Computed values

compound & space group & system & experiment & functional & remark & result \\
\hline
the reaction NH3* + I* → NH2* + HI* on Mo(111) & - & - & - & r²SCAN+rVV10//rev-vdW-DF2 & the same calculation in rev-vdW-DF2 missed its lab check; the barrier may be too low, as DFT didn't follow the whole path; the saddle is mainly another motion than the bond's breaking & activation energy relative to the separately adsorbed reactants 2.66 eV \\
hydrolysis of the Si–N bond in the SiCN cluster model Si(NH$_2$)$_3$-N(CH$_3$)SiH$_3$ by H2O in aqueous solution & - & 3 additional explicit water molecules, pure water, associative mechanism & - & ωB97M-V/SMD//B3LYP-D4 & this method missed its lab check & G(reactant complex) − G(separated reactants) at 25 °C 8.9 kJ mol⁻¹; free energy of the hydrogen-transfer transition state TS2 with respect to the isolated reactants at 25 °C 23.1 kJ mol⁻¹; G(INT2, adduct) − G(separated reactants) at 25 °C 1.3 kJ mol⁻¹; ΔG‡ for Si-O bond formation via TS3 measured from the separated reactants at 25 °C 57.3 kJ mol⁻¹ \\
cubic InP & F$\bar{4}$3m, cubic & N at the P position neighboring a H interstitial, charge 0, spin 1/2, about C3v symmetry, nucleus: H with 1 N at 1.03 Å, part of the defect, 2.32 Å from the atom with the most spin & - & HSE06 & - & ¹H principal hyperfine coupling constant (smallest in magnitude) 13.1 MHz; middle principal ¹H HFC value by magnitude -45.0 MHz; ¹H HFC A$_{zz}$ (principal value of largest magnitude) -45.0 MHz \\
c-Si & - & substitutional O, μ$_{tot}$(q = 0) = 0 μB, μ$_{tot}$(q = -1) = 1 μB & Si (Fd-3m): defect level above the valence band 0.35 eV (for O, acceptor), defect level below the conduction band 0.16 eV (for O, acceptor (-/0), off-centre substitutional site) & HISS & it has rearranged away from the named sites; this method missed its lab check & charge-state transition level (0/1−) referenced to the VBM 1.02 eV; charge-state transition level (0/1−) under the CBM 0.40 eV \\
H-terminated Ge(111) (one H per surface Ge atom) & - & etch step (*Ge)GeBr3 + H2O(g) → *GeH + GeBr3(OH)(g) (H2O breaking the last Ge-Ge back bond), A$_{cell}$ = 1.25 nm² & - & HSE06-D3(BJ)//r²SCAN+rVV10 with a ωB97M-V cluster correction & r2SCAN+rVV10 missed its lab check on barriers; a barrierless path may exist; a lower path may exist; its electronic state is in doubt & E(TS) − E(adsorbed reactants) 2.58 eV; E(TS) − E(separated reactants) 2.36 eV; reverse barrier height measured from the adsorbed product state 1.88 eV; overall E$_a$ (max. rise from any state to a later one, incl. desorption) 2.58 eV \\
ZrC & Fm-3m & W migration by the vacancy mechanism, on Zr's site, paired with a vacancy of Zr & - & RPBE on r²SCAN geometries & not checked against measurements; a lower path may be missing; activation energies built on it missed their lab check & migration energy for three-dimensional diffusion 5.73 eV; E$_{saddle}$,max (solute hops) − E$_{min}$ (solute–vacancy pair) 5.74 eV \\
aminated monoclinic HfO2(001), with 3.8 bridging NH2 and 3.8 bridging OH per nm² & - & surface N atom (bonded to 3 H and Hf; donating an H bond to O; 0.9 Å above the adsorbate-free surface's top heavy atom) beside reacted HCOOH (split into CHO2 (on Hf) and H (on N)), coverage 0.95 per nm² & - & r²SCAN ΔSCF on r²SCAN+rVV10 geometries & its lab check passed, but had no case like this; the surface is metastable, as it has a lower form; other products may be lower & N 1s core ionization energy (relative to the vacuum level of the surface with no adsorbate, calibrated using one experimental peak) 405.19 eV \\
a-In–Ga–Zn–O with cation ratio In:Ga:Zn = 1:3:6 & - & O atom (bonded to 2 In and 2 Zn; 3.15 Å from the defect) at interstitial H (charge +1; as a hydroxyl; nearest metals Zn at 2.3 Å, Ga at 2.5 Å, Ga at 2.6 Å, Zn at 2.7 Å and Ga at 3.1 Å) & - & r2SCAN & not checked against measurements; a learned potential made the glass; without the cell's charged background, about 0.2 eV higher per unit of positive charge; with the core hole its sign may differ & initial-state oxygen 1s core-electron binding energy minus its mean value in the film without defects -0.15 eV; initial-state O 1s core-level binding energy shift relative to the same atom in the defect-free structure 0.12 eV \\
non-crystalline Ga-Zn oxide of metal composition Ga:Zn = 1:5 & - & Ga atom (bonded to 4 O and 1 H; to 5 O without the defect; 1.83 Å from the defect) at an O vacancy holding one H (charge -1; as H on metal; the missing O was bonded to 1 Ga and 3 Zn; nearest metals Zn at 1.6 Å, Zn at 2.2 Å, Zn at 2.2 Å, Ga at 2.3 Å and Zn at 3.3 Å) & - & HSE06 on r²SCAN geometries & such values missed their lab check; a learned potential made the glass; it may ionize in a larger cell; metals trap two of the electrons, and in HSE06 such forms are almost never as stable as charge +1 & ⁷¹Ga quadrupole coupling C_Q (eQV_zz/h) -16.6 MHz \\
wurtzite GaN & P6$_3$mc, hexagonal & Al at the Ga position neighboring a N monovacancy, μ$_{tot}$(q = +3) = 0 μB, μ$_{tot}$(q = +2) = 1 μB & - & r2SCAN & one charge is never the lowest (negative U); the pair isn't bound at some charges; from an extrapolated curve; such barriers missed their lab check, and real ones can be far lower & electron capture barrier E$_b$ (classical, CCD, initial charge state q = +3) 0.60 eV \\
wurtzite BeO & P63mc & interstitial Fe, in the growth that favours it most, with chemical potentials relative to the elements of 0 eV for Fe & - & r²SCAN with HSE06 band edges & a lower state may be missing; the defect may not keep this charge in a larger cell; an unsure finite-size correction; not checked against measurements & formation energy (charge +5, Fermi level at VBM) -1.61 eV \\
a-In–Ga–Zn–O with cation ratio In:Ga:Zn = 1:3:2 & - & O atom (bonded to 2 In and 2 Zn; 3.60 Å from the defect) at interstitial H (charge +1; as a hydroxyl; nearest metals Zn at 2.4 Å, In at 2.5 Å, Zn at 2.6 Å, Ga at 2.8 Å and Zn at 3.5 Å) & - & LAK on r²SCAN geometries & such values missed their lab check; a learned potential made the glass & C_Q(¹⁷O) -1.63 MHz \\
cubic W & Im$\bar{3}$m, cubic & randomly distributed Mg_W substitutional defects, c = 12.0/100 per lattice site & - & PBEsol & - & atomic RMSD from ideal lattice sites 0.05 Å; largest principal strain against the equal-volume perfect lattice in any cell, good to 2 points 0.1 % \\
O vacancy near the o-HfO$_2$(100)/a-SiO$_2$ interface & - & orthorhombic HfO$_2$, 0.4 Å from interface 2, Hf CN = 2 & - & HISS & one site in one model; the same calculation in HSE06 missed its lab check & spacing of the (q/q−1) and (q+1/q) charge transition levels, U_eff = ε(q/q−1) − ε(q+1/q), at q = +1 -0.05 eV; spacing of the (q/q−1) and (q+1/q) charge transition levels, U_eff = ε(q/q−1) − ε(q+1/q), at q = 0 0.92 eV; spacing of the (q/q−1) and (q+1/q) charge transition levels, U_eff = ε(q/q−1) − ε(q+1/q), at q = -1 -0.19 eV \\
gaseous AsCl2 & - & name: arsenic dichloride & - & binary-encounter-Bethe (BEB) theory on G0W0 levels//ωB97X-D3(BJ) & this method missed its lab check & maximum of the total ionization cross section σ$_{ion}$(E) for electron collisions 10.8 Å² \\
a-In–Ga–Zn–O with cation ratio In:Ga:Zn = 5:1:6 & - & O atom (bonded to 2 In and 2 Zn; 2.75 Å from the defect) at an O vacancy (charge 0; the missing O was bonded to 1 In and 3 Zn; nearest metals In at 1.8 Å, Zn at 1.9 Å, Zn at 2.1 Å, Zn at 2.7 Å and Zn at 3.7 Å) & - & r2SCAN & not checked against measurements; a learned potential made the glass; with the core hole its sign may differ & initial-state oxygen 1s core-electron binding energy minus its mean value in the film without defects 0.42 eV; initial-state O 1s core-level binding energy shift relative to the same atom in the defect-free structure 0.49 eV \\
W–O bond cleavage in WO$_2$(OH)-OWO$_2$OH (a cluster model of WO$_3$) by HF$_2$⁻ in aqueous solution & - & pathway with the entering group first bound to the metal, at 1 M etchant with 4 more explicit waters & - & ωB97M-V/SMD//B3LYP-D4 & this method missed its lab check; includes the metal's uptake of water; the metal may hold too few waters; forms with a further bridge, which can be much lower, were left out & ΔG of INT3 vs. separated reactants (bond intact, new ligand other than H2O on the metal, 25 °C) -91.4 kJ mol⁻¹; Gibbs free energy of the fourth transition state (W-O bond cleavage) relative to the separated reactants at 25 °C -63.4 kJ mol⁻¹; Gibbs free energy of the product complex relative to the separated reactants at 25 °C -80.1 kJ mol⁻¹ \\
w-AlN & - & Hf at the Al position neighboring a N self-interstitial, charge +1, spin 1/2, about C1 symmetry, nucleus: N with 1 N at 1.34 Å, 2 Al at 1.86 to 1.93 Å and 1 Hf at 2.14 Å, part of the defect, 1.34 Å from the atom with the most spin & - & HSE06 & - & isotropic part of the nitrogen-14 hyperfine tensor 7.64 MHz; dipolar hyperfine coupling T of ¹⁴N (A∥ = A$_{iso}$ + 2T) 15.9 MHz; ¹⁴N NQCC -3.27 MHz; EFG asymmetry parameter η 0.88; local spin population from Voronoi analysis 0.271 electrons; s-projected spin magnetization within the atom's PAW sphere 0.006 electrons \\
bare (001) surface of C54-TiSi$_2$ & - & reacted Br2 (split into 2 × Br (on Ti)), adsorbate coverage of 0.64 per nm² & - & r²SCAN on r²SCAN+rVV10 geometries & the thin slab distorts; the surface is metastable, as it has a lower form; other products may be lower & work function after adsorption 4.41 eV \\
perovskite phase of PbTiO$_3$ & - & film orientation: (111), biaxial strain: +2%, space group: Cm, No. 8 & - & PBEsol & not checked against measurements & wavenumber of the lowest-lying optic mode at the Brillouin-zone centre (20-atom cell, no LO–TO splitting) 36 cm^-1; highest Γ-point optical phonon frequency (20-atom cell, without LO-TO splitting) 801 cm^-1 \\
amorphous In-Zn oxide (In:Zn = 1:1) & - & Zn atom (bonded to 3 O; to 4 O without the defect; 3.42 Å from the defect) at an O vacancy with one H 3.6 Å away (charge -1; as H on metal; the missing O was bonded to 1 In and 3 Zn; the metals nearest to the vacant site are In at 2.0 Å, Zn at 2.1 Å, In at 2.4 Å, In at 2.6 Å and Zn at 3.1 Å) & - & HSE06 on r²SCAN geometries & such values missed their lab check; a learned potential made the glass; it may ionize in a larger cell; metals trap two of the electrons, and in HSE06 such forms are almost never as stable as charge +1 & ⁶⁷Zn quadrupole coupling C_Q (eQV_zz/h) 51.6 MHz \\
non-crystalline In-Ga oxide of metal composition In:Ga = 1:5 & - & Ga atom (bonded to 4 O; to 5 O without the defect; 2.85 Å from the defect) at interstitial H (charge +1; as a hydroxyl; nearest metals Ga at 2.3 Å, Ga at 2.5 Å, In at 2.8 Å, Ga at 2.8 Å and In at 3.3 Å) & - & LAK on r²SCAN geometries & such values missed their lab check; a learned potential made the glass; includes a lasting rearrangement of the glass & ⁷¹Ga quadrupole coupling C_Q (eQV_zz/h) 27.6 MHz \\
aqueous [LaCl2(OH)(H2O)4] & - & distorted pentagonal bipyramidal, singlet & - & B3LYP-D4/C-PCM with no outer waters & - & oxygen–hydrogen bond length for the most positive hydrogen 0.971 Å; ZPE 279.6 kJ mol⁻¹; CN(La) 7 \\
V_Ga near the Al$_2$O$_3$/In$_{0.5}$Ga$_{0.5}$As(001) interface with As termination & - & d = 5.4 Å from interface 1 on the In$_{0.5}$Ga$_{0.5}$As side, upper In$_{0.5}$Ga$_{0.5}$As (001) face with As termination contacting Al$_2$O$_3$, 4×As coordination & - & HSE06 & one site in one model; shallow levels aren't counted; the defect moves or rebonds away from this site & stable charge state q for E$_F$ anywhere in the In$_{0.5}$Ga$_{0.5}$As band gap 1 e \\